Calculated properties

ZrB₂ in P6/mmm, vacancy-mediated Ga diffusion, on Zr's site, paired with a vacancy of Zr; PBEsol on r2SCAN geometries (remark: the same calculation in r2SCAN missed its lab check; may not be converged with the cell's size); Q at fixed vacancy concentration: 4.49 eV